Calculated properties

[RPA (VASP, free layers: 2, k points: 12, layers: 4)] O adlayer on a monolayer Ru film atop Ir on Rh(111) under an imposed strain of +2%: E_ads(O) from 1/2 to 1 ML = -1.73 eV
[the mean of r²SCAN and BEEF-vdW] atomic oxygen on a -1.3% strained Fe(110) surface: O chemisorption energy at 1/4 ML = -3.38 eV, O adsorption energy (θ = 1/4 → 1/2 ML) = -2.15 eV, E_ads(O) from 1/2 to 1 ML = -1.25 eV, Δφ(θ = 1/4 ML) = 0.34 eV, vertical vibrational frequency of oxygen at a coverage of 1/4 monolayer = 450 cm^-1, ΔE_swap of the top two layers with O adsorbed = 0.00 eV atom⁻¹
[DFT-HSE06] S migration path Sn(on Si1+)-Se(on O)-Ge(on Si4+) (SiO2/Si(111) interface, model C, across #20, Si-O-Si 135 deg): ΔE of the hop = -0.130 eV, E_mig = 0.26 eV
[kinetic Monte Carlo on r²SCAN (VASP, hop ceiling: 5, runs: 32)] oxygen on Mo(110), after 99 L of O2 at 450 K: θO = 0.76 ML
[DFT-r2SCAN] vacancy-containing (10-13) GB in Ru (tight site vacant): per-defect segregation energy = -0.881 eV, grain boundary formation energy = 2.178 J/m^2, excess volume ΔV/A = 0.533 Å, specific GB resistivity γ = 0.567 fΩ m²
[HSE06 + SOC] substitutional As on Si site 1 (2 Ge and 2 Si neighbors) in layer 3 of the a-Ti0.50(Si,Ge)0.50/Si0.5Ge0.5 interface (sample 6): ΔE_seg (bulk reference) = -0.94 eV, electron SBH shift = -0.460 eV
[a tunnelling model on HSE06 + SOC] wide sample 6 of the contact of amorphous Ti0.50Si0.50 on silicon with Si replaced by Sb at plane 4, site 6 (4 Si neighbours): log₁₀[ρc/(Ω cm²)] = -9.34
[HSE06 (VASP, on relaxed structures)] S hop along Si²⁺-O-Si³⁺ at Si(111)/SiO2 (interface model A, across site 12, ∠Si-O-Si = 135°): E_mig = 0.99 eV
[r²SCAN (VASP, unrelaxed, k points: 4)] P-on-Ge defect in atomic layer 2 (site 3, next to 1 Ge and 3 Si atoms) of the Si0.5Ge0.5/amorphous Ti0.33(Si,Ge)0.67 junction, sample 3: ΔE_seg (bulk reference) = -0.71 eV, electron SBH shift = -0.610 eV
[RPA (VASP, free layers: 3, k points: 12, layers: 6)] atomic oxygen on a +7.5% strained Al(111) surface: O chemisorption energy at 1/4 ML = -4.43 eV, O adsorption energy (θ = 1/4 → 1/2 ML) = -4.96 eV
[HSE06 + SOC] Al for Si in plane 1 (site 2, with 1 Ti, 2 Ge and 2 Si as neighbours) at a contact of amorphous Ti0.33(Si,Ge)0.67 on Si0.5Ge0.5, sample 2: ΔE_seg (bulk reference) = -0.54 eV, electron SBH shift = 0.113 eV
[LDA (CP2K, on a learned potential's structure)] Σ11(332) CSL boundary in W decorated with S in interstice 2 and O in interstice 3: specific GB resistivity γ = 1.666 fΩ m²
[HSE06 (VASP)] O2 on Mo(1 ML)/W(110) with 1/4 ML O*: dissociation barrier of O2 = 0.06 eV, energy change on dissociative chemisorption of O2 = -7.21 eV, work function prior to adsorption of O2 = 4.73 eV
[HSE06 (our DFT code, on a learned potential's structure, mesh ang: 24)] Σ5(310) grain boundary of W doped interstitially with C at site 1: per-defect segregation energy = -2.84 eV, grain boundary formation energy = -0.29 J/m^2
[LDA (SIESTA, on a learned potential's structure, single-ζ)] a Σ5(310) grain boundary in Cu with S in hole 1: specific GB resistivity γ = 0.899 fΩ m²
[r²SCAN (our DFT code)] O adlayer on a monolayer Tc film atop Rh on the Re(0001) substrate: O chemisorption energy at 1/4 ML = -3.75 eV, Δφ(θ = 1/4 ML) = -0.18 eV
[r²SCAN (VASP, relaxed, arrangements: 3)] Si(110)/SiO2 interface structure D with F moving along Si³⁺-O-Si³⁺ (across site 13, θ(Si-O-Si) = 137°): energy of formation relative to the atom in the silicon crystal = -2.11 eV
[MP2 (Psi4, basis: jun-cc-pV(Q+d)Z)] decomposition of F2(H3SiO)Si–OCF3 by loss of COF2: barrier height = 1.417 eV
[HSE06 (VASP, unrelaxed, k points: 4, spin orbit: False)] indium dopant replacing silicon at site 3 of atomic plane 5 (coordinated by 4 Si) at the interface between silicon and amorphous Ti0.50Si0.50, sample 8: ΔE_seg (bulk reference) = -0.41 eV, electron SBH shift = 1.183 eV
[HSE06 + SOC] substitutional Se on Si site 2 (1 Ge and 3 Si neighbors) in layer 3 of the a-Ti0.33(Si,Ge)0.67/Si0.5Ge0.5 interface (sample 4): ΔE_seg (bulk reference) = -1.04 eV, electron SBH shift = -0.206 eV
[HSE06 + SOC] sulfur incorporated in the film on the silicon site surrounded by 5 titanium and 3 silicon atoms (site 2) in sample 1 of silicon contacted with amorphous Ti0.50Si0.50: ΔE_seg (bulk reference) = -1.88 eV, electron SBH shift = 0.053 eV
[r²SCAN (our DFT code, on VASP's structure)] arsenic dopant replacing silicon at site 1 of atomic plane 4 (coordinated by 4 Si) at the interface between silicon and amorphous Co0.50Si0.50, sample 1: ΔE_seg (bulk reference) = -0.74 eV, electron SBH shift = -0.520 eV
[the mean of r²SCAN and BEEF-vdW] oxygen on Hf(0001) at +0.7% strain: E_ads(O) from 1/2 to 1 ML = -5.35 eV, ΔE_swap of the top two layers with O adsorbed = 0.00 eV atom⁻¹
[r²SCAN (VASP)] oxygen on Rh(111), after 300 L of O2 at 600 K: incremental adsorption energy per atom for the last O atoms = -1.06 eV, mean adsorption energy of oxygen = -1.78 eV
[HSE06 (VASP, on relaxed structures, arrangements: 3, test path: True)] Si hopping along N(for Si³⁺)-O-Si⁴⁺ at a Si(110)/SiO2 interface, model A (across 1: Si-O-Si 125°) at -0.1% strain: E_mig = 4.12 eV
[r²SCAN (VASP, relaxed, k points: 3)] B_Si on the film side of the a-Ti0.50(Si,Ge)0.50/Si0.5Ge0.5 contact (wide sample 9, site 4, neighbors: 3 Ti + 1 Ge + 2 Si): ΔE_seg (bulk reference) = -0.23 eV, electron SBH shift = 0.044 eV, ΔV on dopant incorporation = -7.09 Å3
[the mean of r²SCAN and BEEF-vdW] oxygen on a monolayer of Tc on Ir(111): O chemisorption energy at 1/4 ML = -3.74 eV, O adsorption energy (θ = 1/4 → 1/2 ML) = -3.42 eV, E_ads(O) from 1/2 to 1 ML = -3.01 eV, Δφ(θ = 1/4 ML) = 0.01 eV, vertical vibrational frequency of oxygen at a coverage of 1/4 monolayer = 504 cm^-1, ΔE_swap of the top two layers with O adsorbed = 0.45 eV atom⁻¹
[HSE06 + SOC] arsenic impurity in a cavity of the amorphous Ti0.50Si0.50 overlayer at its contact with the silicon substrate (site 3, neighbouring 2 Ti and 6 Si, sample 6): ΔE_seg (bulk reference) = 0.31 eV, electron SBH shift = 0.084 eV
[HSE06 (CP2K, on relaxed structures, auxiliary basis: admm-tzp, cutoff ry: 1600, spin orbit: False)] Ga hopping along Si⁰-Si³⁺-O at a Si(110)/SiO2 interface, model A (entry 34: Si-Si 2.42 Å, Si-O-Si 143°): E_mig = 1.69 eV
[the mean of r²SCAN and BEEF-vdW] oxygen on a monolayer of Zn on Re(0001): O chemisorption energy at 1/4 ML = -1.98 eV, O adsorption energy (θ = 1/4 → 1/2 ML) = -1.64 eV, E_ads(O) from 1/2 to 1 ML = 0.25 eV, Δφ(θ = 1/4 ML) = 0.68 eV, vertical vibrational frequency of oxygen at a coverage of 1/4 monolayer = 389 cm^-1, ΔE_swap of the top two layers with O adsorbed = 0.35 eV atom⁻¹
[BEEF-vdW (VASP, free layers: 2, k points: 12, layers: 4)] O adlayer on a monolayer Tc film atop Ir on Re(0001) under an imposed strain of +6%: O chemisorption energy at 1/4 ML = -3.92 eV, Δφ(θ = 1/4 ML) = 0.14 eV
[r²SCAN (our DFT code, on a learned potential's structure, grain ang: 16, mesh ang: 48, relaxed ang: 11)] B-doped Rh Σ11(113) GB (tight substitutional site): per-defect segregation energy = -0.3 eV, grain boundary formation energy = 0.12 J/m^2